Simulation summary

* pyrite-type ruthenium(IV) sulfide, Cl dopant on a S site (Cl_S), on 1 of 16 sublattice sites: DFT (PBEsol) (remark: doubtful: the moment doesn't fit the electron count, so bands are partly filled on this k-mesh) M_tot per cell 0.530 μ_B, maximum local spin moment 0.136 μ_B
* Co2NiAl4(11-20) surface (#160), 4.1 Å thick: HSE06 hybrid DFT net magnetic moment μ 0.50 Bohr magnetons per atom
* Ca3Au4Sn (#166), Cu dopant on an Au site (Cu_Au) (14-fold site), on 1 of 16 sublattice sites: PET-OMat-S (machine-learned potential) substitution energy 1.26 eV
* Y3In4 (#148), neutral Y vacancy defect (Vac_Y), 28-atom simulation cell, Y-rich chemical potentials: HSE06 hybrid DFT (remark: doubtful: it includes the strain energy of another functional's geometry) defect formation energy 1.29 eV
* In3Al5P6Sb2 (#8), neutral P vacancy defect (Vac_P) (site 1 of 6), 48-atom supercell: r2SCAN+D4+SOC N(E) within ~0.4 eV of E_F 0.086 states/eV per atom
* SnZrS2Se2 (P-1): r2SCAN+D3(BJ) N(E) within ~0.4 eV of E_F 0.146 states/eV per atom
* MgPtPdGe(110) surface (#216), 6.6 Å thick: DFT (PBEsol) surface energy per unit area 0.98 J/m²
* CaMgAuIn(110) surface (#12), 4.1 Å thick: HSE12s+SOC theoretical energy band gap 0.00 eV
* Ag5Al (P-62m), (10-10) surface, 17.1 Å film: HSE06 hybrid DFT (remark: doubtful: it includes the strain energy of another functional's geometry) surface energy per unit area 0.90 J/m²
* PtNi2CuRu4 (#99): PBEsol+DMFT theoretical energy band gap 0.00 eV
* Nb2Co3Zn2 (#166): r2SCAN meta-GGA lattice constant a 4.223 Å, lattice parameter c 19.00 Å, ρ 8.372 g/cm3, mean NN distance 2.438 Å, minimum atomic pair distance r_min 2.421 Å
* Si3Ge2Sn (#6), neutral Sn vacancy defect (Vac_Sn) (next to 1 Ge and 3 Si), 24-atom supercell, elemental reference states: DFT-LDA (remark: doubtful: it includes the strain energy of another functional's geometry) defect formation energy 1.56 eV
* Hf2Zr3S7Se3 (#8), ultrathin sheet, number of layers: 2: HSE06+D3 cleavage energy E_cl 0.24 J/m²
* Ga5AlNP5 (#6), neutral antisite P on the Ga sublattice (P_Ga) (site 1 of 5), 24-atom supercell: HSE06 hybrid DFT theoretical largest energy gap near the Fermi level 0.436 eV, theoretical electronic gap between occupied and empty levels 0.254 eV
* baddeleyite-type scandium oxide fluoride(010) surface, 5.1 Å thick: HSE03 theoretical energy band gap 3.30 eV
* RbO4I(001) surface (#88), 9.7 Å thick: MVS electron affinity (EA) 4.23 eV